DFT results

| formula | space group | case | functional | remark | surface energy [J/m²] |
|---|---|---|---|---|---|
| Ag2CuSnTe4 | I-42m | (100) surface, 9.2 Å film | HISS | doubtful: it includes the strain energy of another functional's geometry | 0.5 |
| (11-20) rhombohedral RbLaS2 surface | R-3m | 4.3 Å film | CHGNet 0.3.0+D3(BJ) (machine-learned potential) | - | 0.6 |
| Ag$_3$Au$_4$Sn$_2$ | C2/m, no. 12 | (100) surface plane, 13.1 Å thick | r2SCAN | - | 0.7 |
| Ru$_2$WZn | P4/mmm, no. 123 | (110) surface plane, 6.5 Å thick | optB88-vdW | doubtful: it includes the strain energy of another functional's geometry | 2.4 |
| CuK$_2$NbSe$_4$ | Fddd, no. 70 | (100) surface plane, 5.7 Å thick | HISS | doubtful: it includes the strain energy of another functional's geometry | 0.8 |
| SrAg2Al2 | I4/mmm | (100) surface, 4.3 Å film | r²SCAN+SOC | doubtful: it includes the strain energy of another functional's geometry | 1.0 |
| BaNiSi | P4/nmm, no. 129 | (100) surface plane, 6.0 Å thick | PBEsol | - | 0.9 |
| ClCsF$_6$ | R$\bar{3}$, no. 148 | (11$\bar{2}$0) surface plane, 3.9 Å thick | r2SCAN | - | 0.1 |
| InLaPdPt | P6$_3$mc, no. 186 | (10$\bar{1}$0) surface plane, 12.0 Å thick | r²SCAN+SOC | - | 1.4 |
| ErSF | P4/nmm | (100) surface, 3.7 Å film | PBEsol | not the ground state | 0.4 |
| Ir$_4$Ru | R$\bar{3}$m, no. 166 | (10$\bar{1}$1) surface plane, 7.0 Å thick | HSE06 | doubtful: it includes the strain energy of another functional's geometry | 3.2 |
| RuTa$_3$W$_2$ | P4/mmm, no. 123 | (110) surface plane, 9.0 Å thick | r²SCAN+SOC | doubtful: it includes the strain energy of another functional's geometry | 3.1 |
| GaLaNi$_2$ | P6$_3$/mmc, no. 194 | (10$\bar{1}$0) surface plane, 7.2 Å thick | r²SCAN+rVV10 | doubtful: it includes the strain energy of another functional's geometry | 1.8 |
| Au$_5$Ca$_4$In | P4/mmm, no. 123 | (110) surface plane, 10.1 Å thick | HSE06 | doubtful: it includes the strain energy of another functional's geometry | 0.6 |
| Sc5Ni4Zn | P4/mmm | (110) surface, 6.7 Å film | SevenNet-0 (machine-learned potential) | - | 1.2 |
| Li3AcBi2 | P-3m1 | (11-20) surface, 9.5 Å film | PET-MAD-S 1.6 (machine-learned potential) | - | 0.6 |
| LaAuO3 | P21/m | (100) surface, 11.4 Å film | PBEsol | - | 0.6 |
| Al$_3$Au$_2$CuHf$_3$ | P$\bar{6}$2m, no. 189 | (10$\bar{1}$0) surface plane, 5.8 Å thick | PBEsol | - | 2.1 |
| Rh$_3$W | I4/mmm, no. 139 | (100) surface plane, 9.5 Å thick | MACE-MPA-0 (machine-learned potential) | - | 2.7 |
| Sc2AgGa2 | P4/mbm | (100) surface, 10.1 Å film | PBEsol | - | 1.6 |
| CoHf$_2$Ni$_6$ | C2/m, no. 12 | (001) surface plane, 17.8 Å thick | PET-OMat-S (machine-learned potential) | - | 2.2 |
| AuI$_6$Tl | C2/m, no. 12 | (100) surface plane, 21.6 Å thick | r2SCAN | - | 0.2 |
| Sc6Ge2PTe3 | C2/m | (010) surface, 11.8 Å film | HSE06 | doubtful: it includes the strain energy of another functional's geometry | 1.3 |
| Pd$_2$Y$_3$ | P4/mbm, no. 127 | (100) surface plane, 3.8 Å thick | r2SCAN | - | 1.3 |
| AsB$_2$Nb$_4$Sn | P$\bar{6}$m2, no. 187 | (11$\bar{2}$0) surface plane, 6.6 Å thick | SOGGA | doubtful: it includes the strain energy of another functional's geometry | 2.9 |
| BaAuGa2 | Cmcm | (001) surface, 14.4 Å film | r²SCAN+SOC | doubtful: it includes the strain energy of another functional's geometry | 0.7 |
| Hf$_2$N$_3$Ti | P2$_1$/m, no. 11 | (100) surface plane, 16.2 Å thick | HSE06 | doubtful: it includes the strain energy of another functional's geometry | 2.5 |
| AlB2As3 | I-4m2 | (100) surface, 8.9 Å film | MACE-MPA-0 (machine-learned potential) | - | 0.6 |
| C$_2$HfN$_2$Ti$_3$ | R3m, no. 160 | (11$\bar{2}$0) surface plane, 6.1 Å thick | PBEsol | - | 3.4 |
| TiTa2NbC4 | P4mm | (110) surface, 4.4 Å film | PBEsol | - | 2.0 |
| Al$_5$Mn$_2$V | I4/mmm, no. 139 | (100) surface plane, 5.7 Å thick | PBEsol | - | 2.0 |
| BaCoMnP$_2$ | I$\bar{4}$m2, no. 119 | (100) surface plane, 7.6 Å thick | r²SCAN+rVV10 | doubtful: it includes the strain energy of another functional's geometry | 1.1 |